DFT-r2SCAN predicts that trigonal CuZrSe2 (P-3m1) (at the lattice parameters of LiZrSe2) has a D(E) averaged from about 0.2 eV below to about 0.2 eV above EF of 0.428 states/eV per atom, a mean Fermi speed of 4.884 10⁵ m/s, an isotropically averaged Drude plasma energy of 3.912 eV, an intraband plasma energy for polarisation parallel to the basal plane of 4.628 eV, a c-axis Drude plasma frequency of 1.750 eV and a ρ0λ averaged over transport directions of 17.58 10⁻¹⁶ Ω m². SCAN gives MgTeO4 (I-4) (on the lattice of MgSeO4) a calculated Eg^dir of 3.888 eV. PET-OMAD-S+D3(BJ) (machine-learned potential) predicts that orthorhombic SbF3 (Ama2) (under an applied pressure of 1.5 GPa) has a lowest optical phonon frequency at Γ (imaginary shown as negative) of 70.52 cm^-1. PET-OMat-S (machine-learned potential) gives orthorhombic Ir2CdGa (Cmmm) a maximum phonon frequency at Γ (simulation cell) of 224.8 cm^-1. DFT (LDA) gives ZrVSn (P4/nmm) a D(E) averaged from about 0.2 eV below to about 0.2 eV above EF of 0.515 states/eV per atom. rigid-ion Morse (force field) gives NiAs-type BaO (P6_3/mmc) (+2.4% strain along [1-100], no Poisson relaxation) a strain energy per atom of 2.981 meV atom⁻¹ and a σ_uniaxial (tensile > 0) of 1.881 GPa. vdW-DF2 predicts that monoclinic ZnCdOS (Cc) has a V/N of 19.7 Å^3/atom. DFT-HSE06 predicts that Sr2CdAs2 (Cmc21) has an E_form of -1.09 eV per atom. DFT-r2SCAN gives rhombohedral BeCd2Zn5Te8 (R3m) a lowest optical phonon frequency at Γ (imaginary shown as negative) of 18.65 cm^-1. DFT-r2SCAN gives trigonal TiWVC3 (P3m1) a D(E) averaged from about 0.2 eV below to about 0.2 eV above EF of 0.463 states/eV per atom. HSE06+D3(BJ) gives orthorhombic LiNCO (Cmcm) a calculated band-gap energy of 5.91 eV. PET-OMat-S (machine-learned potential) predicts that D019 WCo3 (-3% uniaxial strain parallel to [0001]) (remark: without LO-TO splitting) has a maximum zone-center phonon frequency (no LO-TO splitting) of 335 cm^-1. DFT-PBEsol predicts that tetragonal BaPdAlSi2 (I4mm) (remark: without LO-TO splitting) has a maximum zone-center phonon frequency (no LO-TO splitting) of 306 cm^-1. DFT-PBEsol predicts that stannite Ag2CdGeSe4 has a C44 of 20.71 GPa, a Poisson's ratio (Hill) of 0.379, a longitudinal acoustic velocity (polycrystalline average) of 3.629 km/s, a polycrystalline transverse sound velocity of 1.603 km/s and a Debye temperature from elastic constants of 182.5 K. DFT (LDA) predicts that orthorhombic NbSi (Cmcm) (remark: doubtful: it includes the strain energy of another functional's geometry) has an E_form of -0.62 eV per atom. PET-OMat-S (machine-learned potential) predicts that rhombohedral BaMoF6 (R-3) (remark: doubtful; without LO-TO splitting) has a maximum zone-center phonon frequency (no LO-TO splitting) of 608 cm^-1. PET-OMAD-S+D3(BJ) (machine-learned potential) gives monoclinic Ag2HgSnSe2S2 (C2) an E_form of -0.20 eV per atom. DFT-HSE06 predicts that cubic Ba2TiSnO6 (Fm-3m) has a calculated Eg^dir of 4.535 eV. DFT-r2SCAN predicts that trigonal Cs2NaRhCl6 (P-3m1) has a static relative permittivity of 5.7. r2SCAN0+SOC gives rhombohedral ordered SnS0.25Te0.75 (R-3m) (remark: doubtful: the cells may be in different spin or electronic states, so their differences needn't come from the stated change) a calculated band-gap energy of 0.21 eV. DFT-r2SCAN predicts that monoclinic MgMn3STe3 (C2) has a harmonic mean of the directional hole effective masses of 0.772 mₑ, a VRH shear modulus G of 14.59 GPa, a polycrystalline Young's modulus (Hill) of 39.22 GPa, a maximum atom-resolved spin moment of 4.436 μ_B, a Poisson's ratio (Hill) of 0.344 and a longitudinal acoustic velocity (polycrystalline average) of 3.769 km/s. HSE12 gives Ni2AlGa (P4/mmm) (remark: without LO-TO splitting) a maximum zone-center phonon frequency (no LO-TO splitting) of 312 cm^-1. DD-RSH-CAM gives Sn3MgO4 (Amm2) (+1.5% shear strain between [010] and [100]) a calculated band-gap energy of 1.79 eV. DFT-r2SCAN gives B2 TiAl (Pm-3m) a calculated band-gap energy of 0.00 eV. As measured, TiAl (phase not stated) has a band gap of 0 eV (metallic, no gap). DFT (LDA) gives rhombohedral CdGaAsSe (R3m) an E_form of -0.40 eV per atom. DFT-HSE06 gives monoclinic Ba2SrMgS4 (P2/m) an electron band mass of 0.45 mₑ. BEEF-vdW predicts that hexagonal ScCd2 (P6/mmm) has a V/N of 22.6 Å^3/atom. SevenNet-0 (machine-learned potential) predicts that rhombohedral Zn2Ga3InO8 (R-3m) has a V/N of 11.4 Å^3/atom. HISS predicts that hexagonal Ni2Ir (P-6m2) (remark: doubtful: the cell isn't fully relaxed) has a net magnetic moment μ of 0.81 μB/atom. DFT-HSE06 predicts that cubic KAg3ZrSe4 (P-43m) (+1.6% strain along [110], no Poisson relaxation) (remark: without LO-TO splitting) has a maximum zone-center phonon frequency (no LO-TO splitting) of 281 cm^-1. HISS gives trigonal GaSnSe3 (P-31m) (+1.5% biaxial strain in (0001), no Poisson relaxation) a calculated band-gap energy of 0.62 eV. DFT-r2SCAN gives tetragonal LuScV2O8 (I-4) a C33 of 236.1 GPa, a C44 of 53.89 GPa, a Poisson's ratio (Hill) of 0.339, a longitudinal acoustic velocity (polycrystalline average) of 6.626 km/s, a polycrystalline transverse sound velocity of 3.273 km/s and a Debye temperature from elastic constants of 493.9 K.